DFT (PBEsol) predicts that GeZrO3 (space group R3m, #160) (remark: doubtful) has a direction-averaged hole mass mh (harmonic mean) of 1.419 m₀.

rVV10 predicts that CdI2-type NiO2 (remark: doubtful) has a direction-averaged hole mass mh (harmonic mean) of 3.308 m₀.

DFT (PBEsol) predicts that AgAlCl3I (space group P1) (remark: doubtful) has a direction-averaged hole mass mh (harmonic mean) of 1.871 m₀.

DFT (PBEsol) gives ZrSnS4 (space group I-4, #82) (remark: doubtful) a direction-averaged hole mass mh (harmonic mean) of 1.044 m₀.

DFT (PBEsol) predicts that CaMgZn2O2S2 (space group P3m1, #156) ((1,1) superlattice) has a direction-averaged hole mass mh (harmonic mean) of 0.490 m₀.

vdW-DF-C09 gives SrCu2O2 (space group I41/amd, #141) a direction-averaged hole mass mh (harmonic mean) of 0.745 m₀.

HSE06 hybrid DFT gives sphalerite (ZnS) a direction-averaged hole mass mh (harmonic mean) of 0.396 m₀. When it is measured, the hole mass is 0.59 m_e (zincblende, 300 K).

optB88-vdW gives Sr2Sb2O4BrCl (space group Pm) (1 + 1 superlattice) a direction-averaged hole mass mh (harmonic mean) of 1.178 m₀.

r2SCAN meta-GGA gives HgZnS2 (space group Cm, #8) a direction-averaged hole mass mh (harmonic mean) of 0.269 m₀.

r2SCAN meta-GGA gives rhombohedral KNbO3 (space group R3m, #160) (remark: doubtful) a direction-averaged hole mass mh (harmonic mean) of 1.691 m₀.

DFT-LDA gives RbAgCdSe2 (space group I-4m2, #119) (remark: doubtful) a direction-averaged hole mass mh (harmonic mean) of 1.423 m₀.

r2SCAN meta-GGA predicts that ZnCdGa2O5 (space group R3m, #160) ((1,1) superlattice) has a direction-averaged hole mass mh (harmonic mean) of 1.071 m₀.

DFT (PBEsol) gives In3GaTeSeS2 (space group Pm) (2 + 2 superlattice) a direction-averaged hole mass mh (harmonic mean) of 0.648 m₀.

DFT (PBEsol) predicts that MgZnC (space group F-43m, #216) ((1,1) superlattice) has a direction-averaged hole mass mh (harmonic mean) of 0.195 m₀, a shear modulus (VRH average) of 80.22 GPa, a polycrystalline Young's modulus (Hill) of 196.9 GPa, an ω_max(Γ) of the simulation cell of 427.0 cm^-1, a Poisson's ratio (Voigt–Reuss–Hill average) of 0.227 and a longitudinal wave velocity of the polycrystalline aggregate of 6.960 km/s.

TM predicts that Ca2MgBeSb2H2 (space group P3m1) (1 + 1 superlattice) has a direction-averaged hole mass mh (harmonic mean) of 0.336 m₀.

r2SCAN meta-GGA predicts that ZnSnAsP (space group P-4) (2 + 2 superlattice) has a direction-averaged hole mass mh (harmonic mean) of 0.131 m₀.

r2SCAN meta-GGA predicts that Ag2AlGaO4 (space group P-3m1) (1 + 1 superlattice) (remark: doubtful) has a direction-averaged hole mass mh (harmonic mean) of 2.513 m₀.

PBEsol+U gives InVO4 (space group Cmcm, #63) (remark: doubtful) a direction-averaged hole mass mh (harmonic mean) of 1.401 m₀.

DFT (PBEsol) predicts that alpha-cristobalite GeO2 has a direction-averaged hole mass mh (harmonic mean) of 2.703 m₀.

r2SCAN meta-GGA gives Pb4Cd2Se3S3 (space group Pmmn, #59) ((2,2) superlattice) a direction-averaged hole mass mh (harmonic mean) of 0.266 m₀.

DFT (PBEsol) gives V2CoIrNi2Si6 (space group Pc, #7) ((2,2) superlattice) (remark: doubtful: the gap is so narrow that the bands may be inverted) a direction-averaged hole mass mh (harmonic mean) of 2.567 m₀.

HSE06 hybrid DFT predicts that Mg3ZnSeSTe2 (space group Pmm2, #25) ((1,1) superlattice) has a direction-averaged hole mass mh (harmonic mean) of 0.571 m₀.

TPSS gives Cu2AlGaO4 (space group P2/c, #13) ((2,2) superlattice) (remark: doubtful) a direction-averaged hole mass mh (harmonic mean) of 2.052 m₀.

mBJ predicts that RbCuC2 (space group P42/mmc, #131) (remark: doubtful) has a direction-averaged hole mass mh (harmonic mean) of 1.325 m₀.

r2SCAN meta-GGA gives Na2Sr2ZnHgBi2 (space group P-4m2, #115) ((1,1) superlattice) a direction-averaged hole mass mh (harmonic mean) of 0.203 m₀.

DFT (PBEsol) predicts that Hg2ZnCdS4 (space group Pm, #6) ((2,2) superlattice) (remark: doubtful: the gap is so narrow that the bands may be inverted) has a direction-averaged hole mass mh (harmonic mean) of 0.125 m₀.

DFT (PBEsol) predicts that SrAgBiS3 (space group P21/m, #11) (remark: doubtful) has a direction-averaged hole mass mh (harmonic mean) of 1.293 m₀.

HSE06 hybrid DFT predicts that CaMg2Se3 (space group P-3m1, #164) has a direction-averaged hole mass mh (harmonic mean) of 0.398 m₀.

PBEsol+D3(BJ) predicts that MgSiAsP (space group P-4) (2 + 2 superlattice) has a direction-averaged hole mass mh (harmonic mean) of 0.288 m₀.

WC+SOC gives LaYZn2As2O2 (space group P4mm, #99) ((1,1) superlattice) a direction-averaged hole mass mh (harmonic mean) of 0.285 m₀.

mBJ gives Li2TaNbFe2Sn2 (space group P-4m2) (1 + 1 superlattice) a direction-averaged hole mass mh (harmonic mean) of 0.924 m₀.

DFT (PBEsol) predicts that BaSrGaNbO6 (space group R-3m, #166) ((2,2) superlattice) (remark: doubtful) has a direction-averaged hole mass mh (harmonic mean) of 1.224 m₀.